{"formula": "elementary step Al(C₂H₅)₃* → Al(C₂H₅)₂* + C₂H₅* on NiAl(110) (Al/Ni termination) precovered with 1.2 acetylacetonate per nm²", "case": "1.64 nm² cell, acac: acetylacetonate", "xc": "r2SCAN+rVV10//rev-vdW-DF2", "remark": "the same calculation in rev-vdW-DF2 missed its lab check on clean surfaces' barriers", "intrinsic activation energy of the surface step, from the adsorbed reactant [eV]": 0.25, "TS energy vs. gas-phase reactant [eV]": -1.13}
{"formula": "H₂O(ads) → OH(ads) + H(ads) on Ru(101̄5) at a C₂H₅ precoverage of 5.9 nm⁻²", "case": "supercell area of 1.35 nm²", "xc": "rev-vdW-DF2", "remark": "this method missed its lab check on clean surfaces' barriers; the layer has a lower arrangement that the search missed; the search may have missed a lower arrangement of the layer", "intrinsic activation energy of the surface step, from the adsorbed reactant [eV]": 0.62}
{"formula": "SiH₂I(ads) → SiH₂(ads) + I(ads) on clean Si-terminated ZrSi₂(021), axes c < a < b", "xc": "optB88-vdW//rev-vdW-DF2", "remark": "the same calculation in rev-vdW-DF2 missed its lab check; a pose with a barely broken bond is lower", "intrinsic activation energy of the surface step, from the adsorbed reactant [eV]": 0.26}
{"formula": "SiH₂I₂* → SiHI₂* + H* step on Si-terminated NbSi₂(101̄2) at a CH₃O precoverage of 7.8 nm⁻²", "case": "supercell area of 1.53 nm²", "xc": "optB88-vdW//rev-vdW-DF2", "remark": "the same calculation in rev-vdW-DF2 missed its lab check on clean surfaces' barriers; the surface itself rearranges; it may split as it lands; the barrier may be too high, as the path starts above the reactants' lowest state; the layer rearranges into a higher form than its reference, and a lower one may exist; the barrier may be too low, as DFT didn't follow the whole path", "intrinsic activation energy of the surface step, from the adsorbed reactant [eV]": 1.46}
{"formula": "the reaction SiHN(CH3)2* → N(CH3)2* + SiH* on Mo/Si-terminated tetragonal MoSi2(110)", "xc": "RPBE//rev-vdW-DF2", "intrinsic activation energy of the surface step, from the adsorbed reactant [eV]": 0.67}
{"formula": "the reaction Co(CH2CHCH2)(CO)3* → Co(CH2CHCH)(CO)3* + H* on Si-terminated CoSi2(111) precovered with 6.1 CH2CHCH2 per nm²", "case": "1.49 nm² cell", "xc": "RPBE//rev-vdW-DF2", "remark": "the surface itself rearranges; the reactant is unbound in this method, so this means little", "intrinsic activation energy of the surface step, from the adsorbed reactant [eV]": 3.31}
{"formula": "reaction Hf(CH3O)(MeCp)2(CH3)(NH3)* → Hf(CH3O)(MeCp)2(NH3)* + CH3* on Hf/N-terminated HfN(100)", "xc": "r2SCAN+rVV10//rev-vdW-DF2", "remark": "the same calculation in rev-vdW-DF2 missed its lab check", "intrinsic activation energy of the surface step, from the adsorbed reactant [eV]": 1.36}
{"formula": "dissociation of CH₃Br* into CH₃* and Br* on the Si-terminated HfSi(210) surface (lattice parameters b < c < a)", "xc": "r2SCAN+rVV10//rev-vdW-DF2", "remark": "the same calculation in rev-vdW-DF2 missed its lab check", "intrinsic activation energy of the surface step, from the adsorbed reactant [eV]": 0.73, "TS energy vs. gas-phase reactant [eV]": -0.20}